Computed values

The 193Ir Mössbauer resonance in Ir2 La3 Sn4 [C2/m] was studied in r2SCAN, where its δ(Ir) relative to metallic Ir equals -0.55 mm/s.
Within r2SCAN, the 193Ir Mössbauer resonance in Ir2 Si2 Zr1 [I4/mmm] is found to have a δ(Ir) relative to metallic Ir of -0.12 mm/s.
The 193Ir Mössbauer spectrum of NiRuIr [Imm2] was studied in r2SCAN, where its δ(Ir) relative to metallic Ir equals 1.01 mm/s.
Within r2SCAN, the 193Ir Mössbauer resonance in Fe5 Ir2 Rh1 [I4/mmm] is found to have a δ(Ir) relative to metallic Ir of 0.33 mm/s.
The 193Ir Mössbauer resonance in Ge2 Ir2 La4 Sn3 [C2/m] was studied in r2SCAN, where its δ(Ir) relative to metallic Ir equals 0.04 mm/s.
The 193Ir Mössbauer spectrum of Zr4Ru3Ir [Pmmm] was studied in r2SCAN, where its δ(Ir) relative to metallic Ir equals 1.56 mm/s.
The 193Ir Mössbauer resonance in Al4 Fe1 Ir1 Y2 [Amm2] was studied in r2SCAN, where its δ(Ir) relative to metallic Ir equals 1.13 mm/s.
Within r2SCAN, the 193Ir Mössbauer resonance in Ga4 Ir4 Sr3 [I-43m] is found to have a δ(Ir) relative to metallic Ir of 0.01 mm/s.
Within r2SCAN, the 193Ir Mössbauer spectrum of AgMnIrO6 [P-31c] is found to have a δ(Ir) relative to metallic Ir of 0.89 mm/s.
Within r2SCAN, the 193Ir Mössbauer resonance in Ir2 Si2 Sr1 [Fddd] is found to have a δ(Ir) relative to metallic Ir of 0.31 mm/s.
Within r2SCAN, the 193Ir Mössbauer resonance in Ir1 Mn1 P2 Sr1 [I-4m2] is found to have a δ(Ir) relative to metallic Ir of -0.15 mm/s.
The 193Ir Mössbauer spectrum of Mn2CoIr [I-4m2] was studied in r2SCAN, where its δ(Ir) relative to metallic Ir equals 1.09 mm/s.